Calculated properties

Ge5Si3 [Amm2, orthorhombic] | PET-OMAD-S (machine-learned potential) | formation energy: 0.01 eV per atom